DFT results

Ethanol adsorbed on Mo (110), bare (simulation cell cross-section 1.12 nm²) was studied in r2SCAN+rVV10, where its shortest distance from the molecule's O to the surface's Mo equals 2.36 angstrom, its maximum relative elongation of the molecule's C–O bonds on adsorption equals 3 % and its q_Bader of the adsorbed molecule equals -0.04 e.